Calculated properties

single Ta atom adsorbed on Mo(110) by r2SCAN+rVV10 => minimum adatom–Mo distance at the TS of the lowest-barrier hop 2.42 angstrom, vertical distance above the clean surface's outermost atom at the saddle of the minimum-barrier hop 1.91 angstrom, Bader charge at the saddle point of the lowest-barrier hop 0.26 e, Hirshfeld spin moment (absolute value) of the diffusing adatom at the top of the lowest hopping barrier 0.00 Bohr magnetons